First-principles data

formula, symmetry, method, result
ScPdSn2, No. 139, r2SCAN meta-GGA, E_form -0.57 eV/atom
Ce2UNpN6, P21/c, r2SCAN meta-GGA, number of electrons in occupied 5f states per U atom 2.6; occupied U 5f band center relative to the Fermi level -2.74 eV; number of electrons in occupied 6d states per Np atom 1.8; occupied Np 6d band center relative to the Fermi level -4.23 eV; number of electrons in occupied 5f states per Np atom 3.7; occupied Np 5f band center relative to the Fermi level -2.36 eV
Cs3SrMg2Cl9, P-3m1, HSE06 hybrid DFT, calculated band gap E_g 6.37 eV
SrAg5Al2, No. 71, r2SCAN meta-GGA, E_form -0.12 eV/atom